First-principles data

Within rev-vdW-DF2, the band of the twist of CH2 bonded to C and N (2 modes per cell) at the reacting site after the step O-H* + SiMe3(NEt2) → O-SiMe2(NEt2)* + CH4 on α-cristobalite SiO2(101) with 4.9 single silanols per nm² (1.6 nm² cell) (remark: such values missed their lab check in r2SCAN+rVV10; the product may have lower forms) is found to have an intensity-weighted mean harmonic frequency of 1296 cm⁻¹.